Compound & System & Functional & Remark & EB(O 1s) (adsorbate-free surface E_vac = 0, calibrated to one experimental line) [eV] & EB(O 1s) − EB(substrate O 1s) [eV] \\
\hline
F-terminated m-HfO₂(1̄11) (18.3 F nm⁻²) & O atom (bonded to O, and to Hf of the surface) of intact adsorbed O3, coverage = 0.76/nm2 & PBEsol ΔSCF on r2SCAN+rVV10 geometries & its lab check passed, but had no case like this; the surface is metastable, as it has a lower form; less sure, as electrons probably drifted into a level that the hole pulls down & 540.17 & 2.34 \\